| Compound | Space group | System | Theory | Remark | Result | experimental value |
|---|---|---|---|---|---|---|
| PtNiTe$_{2}$ | No. 164 | neutral Pt antisite on the Ni site (Pt$_{Ni}$), 36-atom supercell, elemental reference states | DFT-PBEsol | doubtful: it includes the strain energy of another functional's geometry | defect formation energy -0.28 eV | - |
| TiVFe2 | P4/mmm | Sc substituting for Ti, under +1% of biaxial strain in the (001) plane, 25% Sc | DFT-PBEsol | doubtful | density of states within about 0.4 eV of the Fermi level 0.851 states/eV per atom; spin polarisation near the Fermi level 31.53 % | - |
| TaNb2N3 | P-6m2 | neutral N interstitial, 24-atom cell, from the pure elements | DFT-PBE | doubtful: it includes the strain energy of another functional's geometry | defect formation energy 5.37 eV | - |
| orthorhombic GeS | No. 62 | two-dimensional crystal, thickness of 2 layers | DFT (LDA) | - | cleavage energy 0.54 J/m² | - |
| Mg$_{2}$Sc | No. 194 | neutral Mg vacancy defect (Vac$_{Mg}$), 24-atom supercell, Mg-rich conditions | LAK | doubtful: it includes the strain energy of another functional's geometry | defect formation energy 1.38 eV | - |
| ordered NbAs$_{0.5}$P$_{0.5}$ | No. 44 | neutral P antisite on the As site (P$_{As}$), 36-atom simulation cell, +2% equibiaxial strain parallel to (001), a {001} plane of the underlying tetragonal lattice | DFT-r2SCAN | - | density of states within about 0.4 eV of the Fermi level 0.255 states/eV per atom | - |
| stishovite (SiO2) | P42/mnm | (001) surface, 8.0 Å film | PBEsol0 | - | electron affinity 3.15 eV | SiO2 (amorphous): electron affinity 0.9 eV (298 K) |
| delta′-NbN (10$\bar{1}$0) surface | - | t$_{film}$ = 12.9 Å | r2SCAN+rVV10 | - | work function 3.84 eV | NbN (phase not stated): work function 3.92 eV |
| BiSbNb$_{2}$Cl$_{16}$ | No. 5 | - | DFT-PBE | - | hole mass (harmonic mean over directions) 1.787 m_e | - |
| 1T-NiTe$_{2}$ | - | - | LAK | - | density of states within about 0.4 eV of the Fermi level 0.468 states/eV per atom | - |
| ZnCl$_{2}$ | No. 137 | two-dimensional crystal, 1-layer | HSE06@PBE | - | ionization potential 8.83 eV | - |
| Ni$_{20}$B$_{6}$Sn$_{3}$ | No. 225 | neutral Ni vacancy defect (Vac$_{Ni}$) (3-fold site), 29-atom host supercell | DFT-r2SCAN | - | largest shift of a host atom 0.388 Å | - |
| monoclinic HfO$_{2}$ | No. 14 | neutral interstitial H (H$_{i}$), 24-atom supercell, Hf-rich conditions | PET-MAD-S 1.6+D3(BJ) (machine-learned potential) | - | defect formation energy 1.31 eV | - |
| Ba$_{2}$PCl | No. 166 | S replacing Cl (S$_{Cl}$), 1 out of 7 | mBJ | - | net spin moment of the cell 1 μB; largest spin moment on one atom 0.075 μB | - |
| SnSi5 | P-3m1 | neutral Si vacancy (site 5 of 5), 36-atom cell, Si-rich | vdW-DF-C09 | doubtful: it includes the strain energy of another functional's geometry | defect formation energy 0.33 eV | - |
| YPO$_{4}$ | - | slab model of the (100) surface, ≈10 Å thick, O → Se substitution at the outermost O sites | DFT (LDA) | - | ionization potential 4.59 eV | - |